Crystal; Symmetry; Case; Functional; Remark; Result
BiIn5Ag2Ni2; P3m1; (11-20) surface, film 9.0 angstroms in thickness; r²SCAN+rVV10; -; work function Φ 4.16 eV
Zr2NbBi; P4/mmm; (110) surface, 7.8 Å film; r2SCAN meta-GGA; -; "mean nearest-neighbour distance 2.950 Å; slab thickness between the outermost nuclei 6.111 Å; shortest interatomic distance 2.886 Å"
Ga2SeS; R3m; isolated sheet, 1 layer thick; GLLB-SC; -; computed minimum direct band gap 3.859 eV
Ba2NbN3; C2/c; neutral Nb vacancy, 24-atom cell; r²SCAN+D3(BJ)-ATM; -; "computed largest Eg near the Fermi energy 1.197 eV; computed gap between the highest occupied and lowest unoccupied levels 0.124 eV"
MgLaAu2Zn2; P-3m1; (10-10) surface, 7.8 Å film; AM05; doubtful: it includes the strain energy of another functional's geometry; surface energy 1.42 J m-2
Pt2CoCr; I4/mmm; -; PBEsol+SOC; not the ground state; "density of states within about 0.2 eV of the Fermi energy 1.229 states/eV per atom; maximum local spin moment 1.836 μ_B; maximum absolute local orbital moment 0.078 μ_B"
InNiRuZr; F-43m; -; MACE-MPA-0 (machine-learned potential); -; softest optical mode frequency at q = 0 (negative if unstable) 154.2 cm⁻¹
Mg2BN2Br; -; (010) thin film, approximately 10 Å thick; HISS; -; conduction band minimum below the vacuum level 2.36 eV
Ni2Pt7; P-31m; (11-20) surface, film 9.4 angstroms in thickness; HSE06 hybrid DFT; -; computed bandgap 0.00 eV
ScCr2Te4; C2/m; (001) surface, 18.4 Å film; HSE06 hybrid DFT; -; net magnetic moment μ 1.00 μB per atom
Ni2Ba3O6; I4/mmm; (101) surface, film 3.8 angstroms in thickness; HSE06 hybrid DFT; doubtful; computed bandgap 0.82 eV
Al3RuNb2; P63/mmc; (10-10) surface, film 13.4 angstroms in thickness; optB88-vdW; -; work function Φ 3.95 eV
IrZn8; I4/mmm; (100) surface, 12.2 Å film; DFT (PBEsol); -; surface energy 1.09 J m-2
Zn6AuCoPt8; Cmmm; -; PBEsol+DMFT; -; "largest persistent d-electron local moment in the paramagnet 1.911 μ_B; maximum equal-time d-shell moment 2.005 μ_B"
CoLa6Te2; P31m; neutral cobalt-on-tellurium antisite defect (CoTe), simulation box of 27 atoms; HSE06 hybrid DFT; doubtful: a missing or small moment may come from starting with too little spin, or none; density of states within about 0.4 eV of the Fermi energy 0.905 states/eV per atom
GaAg2BaGe; -; (100) thin film, approximately 9 Å thick, indexed in the ordered unit cell, with Cu on the outermost Ag sites; HSE06 hybrid DFT; -; work function Φ 2.74 eV
MnCuTe2; P-4m2; manganese-site cadmium (CdMn), dopant: Cd, 25%; DFT (PBEsol); doubtful: the smearing may have much effect on the result; net spin magnetization integrated over the cell 11.01 μ_B
Ni4LaSi2; I4/mcm; -; r²SCAN+rVV10; -; heat of formation -0.58 eV/atom
Sc6RuP2; P31m; Ti substituting for Sc (11-fold site), 1 in 18; DFT (PBEsol); -; substitution energy 0.55 eV
NiCo2Hf3Si3; P3m1; -; SevenNet-l3i5 (machine-learned potential); -; softest optical mode frequency at q = 0 (negative if unstable) 63.40 cm⁻¹
InKGe2O6; C2/c; oxygen-site chlorine (ClO) (site 2 of 3), 1/24 substitution; MS0; doubtful: it includes the strain energy of another functional's geometry; substitution energy 3.29 eV
WNb3Si2C6; P3m1; niobium-site molybdenum (MoNb) (site 1 of 3), 1/9 substitution; r2SCAN meta-GGA; -; substitution energy 0.93 eV
kesterite ZnCu2GeS4; -; copper-site cadmium (CdCu) (site 1 of 2), 1/8 substitution; GAM; -; substitution energy 0.77 eV
Ru2ScP2; I4/mmm; (100) surface, film 6.0 angstroms in thickness; DFT (PBEsol); -; surface energy 2.20 J m-2
Co2Fe2Mo; P-1; -; r2SCAN meta-GGA; -; net magnetic moment μ 1.72 μB per atom
Pd5RuGeSi2; Amm2; (110) surface, film 5.2 angstroms in thickness; r²SCAN+SOC; -; density of states within about 0.2 eV of the Fermi energy 0.445 states/eV per atom
MgScNi; P4/mmm; (110) surface, 4.5 Å film; TASK; -; computed bandgap 0.00 eV
Ag4Pt3Rh4Pd; Cm; -; DFT (PBEsol); -; "density of states within about 0.4 eV of the Fermi energy 1.226 states/eV per atom; isotropic shear modulus μ (Hill approximation) 77.04 GPa; polycrystalline Young's modulus (Hill) 205.9 GPa; highest zone-center phonon frequency of the computed cell 232.2 cm⁻¹; mixing energy relative to RhPtAg and PdRhAg in the P2/m structure -2.676 meV per atom; Poisson's ratio (Hill) 0.337"
Sc4Se4TeS; C2/m; -; r²SCAN+rVV10; -; heat of formation -1.83 eV/atom
Al3Ga2PAs4; Imm2; -; HSE06 hybrid DFT; -; computed bandgap 2.08 eV
Ir5MoV4; P4/mmm; (101) surface, film 10.8 angstroms in thickness; r²SCAN+SOC; -; density of states within about 0.2 eV of the Fermi energy 0.876 states/eV per atom
Al6PtLa2Si4; R-3m; (10-11) surface, film 3.6 angstroms in thickness; HSE06 hybrid DFT; doubtful; density of states within about 0.2 eV of the Fermi energy 0.432 states/eV per atom